Task: estimate the GGA-PBEsol result for a (101) slab of tetragonal Mg5Pd4Ni (space group P4/mmm) (11.8 Å film).
Answer: E_surf 1.67 J m-2

Task: estimate the vdW-DF3-opt2 result for the (110) surface of Hf5Rh4Cu (space group P4/mmm) (9.2 Å film) (remark: doubtful: it includes the strain energy of another functional's geometry).
Answer: E_surf 1.85 J m-2